Sr-In-Ga compound Sr3In2Ga4 (C2/m); DFT (r2SCAN) (remark: metallic, and in good metals electrons carry most of the heat); Pugh's ratio B/G 1.40; longitudinal wave velocity 4.04 km s⁻¹; v_t 2.45 km s⁻¹; average speed of sound 2.70 km s⁻¹; Θ_D 265 K; minimum lattice thermal conductivity 0.54 W/(m·K)
C24H46Cl2P2Pd (P-1); r²SCAN+rVV10; Pugh's ratio B/G 2.02; longitudinal wave velocity 3.71 km s⁻¹; v_t 2.02 km s⁻¹; average speed of sound 2.26 km s⁻¹; Θ_D 332 K; minimum lattice thermal conductivity 1.1 W/(m·K)